{"formula": "wurtzite AlN", "sg": "P63mc", "case": "Ge on Al's site next to a vacancy of N, charge +2", "xc": "r²SCAN", "remark": "such values missed their lab check, which had only other elements", "mean initial-state Al 2p binding energy shift of 2 atoms at 2.5 Å from the defect centre, relative to the pristine crystal [eV]": 1.66, "Al 2p initial-state CLS (binding-energy scale, perfect-crystal reference) of one atom at a distance of 2.7 Å from the defect centre [eV]": 1.57, "Al 2p initial-state CLS (binding-energy scale, perfect-crystal reference) of one atom at a distance of 2.9 Å from the defect centre [eV]": 0.93}